Calculations on the EtCp-covered Ir(211) surface (2.2 ligands/nm²) with one H adatom added (1.82 nm² cell) with RPBE//rev-vdW-DF2 (remark: the same calculation in rev-vdW-DF2 missed its lab check on clean surfaces) yield a ΔE_f (vs. H2(g)) of -0.47 eV.
With PBEsol ΔSCF on r2SCAN+rVV10 geometries, we obtain for an S atom (bonded to O and Cl, and to O of the surface; accepting an H bond from O) of intact adsorbed SOCl2 on hydroxylated m-HfO2(-111) slab with 2.3 singly coordinated and 2.3 bridge-bonded OH groups per nm² of surface (coverage 0.76 per nm²) (remark: not checked against measurements; partly dissociated, with a bond stretched by over 18%; at best metastable, as a reacted form is lower; less sure, as electrons probably drifted into a level that the hole pulls down) a S 2p3/2 core-level shift relative to S bonded to O and 2 Cl in gas-phase SOCl2 of -2.46 eV.
Calculations on an adsorbed Sb monomer at a type-B step (triangular microfacet) on Au(111) with transition-state theory on PBEsol with r2SCAN+rVV10's prefactor (remark: the same calculation in r2SCAN+rVV10 missed its lab check on barriers) yield a hopping rate per path for step descent at 25 °C of 1.3 s⁻¹, a hopping rate per path for step descent at 100 °C of 400 s⁻¹, a hopping rate per path for step descent at 250 °C of 260000 s⁻¹ and a hopping rate per path for step descent at 400 °C of 9.7e+06 s⁻¹.
Calculations on the aqueous oxidation of the Si-Si bond of SiF-Si at a corner of a ten-atom cage cut from silicon and capped with H, as on a (111) face (a cluster model of silicon) by H2O2 with HF (3 further explicit waters, etchant at 1 mol/L, its parts already together, multistep oxidation) with PBE0-D3(BJ)/SMD//B3LYP-D4 (remark: this method missed its lab check) yield a G_rel of the reactant complex (RC) at 25 °C, with the infinitely separated reactants set to zero of 19.9 kJ mol⁻¹, a ΔG at 25 °C from the separated reactants to the first transition state (Si–O bond formation with hydrogen transfer) of 73.0 kJ mol⁻¹, a Gibbs energy at 25 °C of the second activated complex (formation of Si–O, scission of Si–Si and O–O, transfer of hydrogen) taking the separated reactants as zero of 74.3 kJ mol⁻¹ and a free energy of the product complex with respect to the isolated reactants at 25 °C of -457.5 kJ mol⁻¹.